ε-Cu3Sn in Pmmn, interstitial Zn; DFT-r2SCAN; voltage for one added Zn atom -0.94 V; volume that one added Zn atom takes up 27.5 Å³; change of the cell's net moment with one Zn atom added 0.00 μB